Calculations on MgCdSi2Sb2As2 in C2 with DFT (PBEsol) yield a K0 of 55 GPa.
With PET-MAD-S 1.6 (machine-learned potential), we obtain for BaSr₂MgAg₂ in I4mm a K0 of 26 GPa.
With GAM, we obtain for CaCu₂In in P4/mmm a K0 of 49 GPa.
Calculations on HfTiZnIn in P4mm with hybrid DFT (HSE06) yield a K0 of 107 GPa.
With DFT (PBEsol), we obtain for Zr₃Zn in Pm-3m a K0 of 103 GPa.
With DFT (PBEsol), we obtain for Fr₂Mn₂BrCl₅ in Amm2 (remark: not the ground state) a K0 of 16 GPa.
With MACE-MPA-0 (machine-learned potential), we obtain for La2NiCu in Amm2 a K0 of 45 GPa.
With PET-MAD-S 1.6 (machine-learned potential), we obtain for Zn₄S₂SeTe in P-4m2 a K0 of 63 GPa.